crystal, system, method, remark, harmonic wavenumber [cm-1]
α-quartz SiO2(0001) covered with geminal silanols at a density of 9.7 nm⁻², "band of the O-H stretch of hydrogen-bonded OH bonded to Si (the lower in wavenumber of 2 such; one mode per cell) at the reacting site after the step O-H* + SiMe3(NMe2) → O-SiMe3* + HNMe2, 1.4 nm² per periodic cell", rev-vdW-DF2, such values missed their lab check in r2SCAN+rVV10; the product may have lower forms, 3173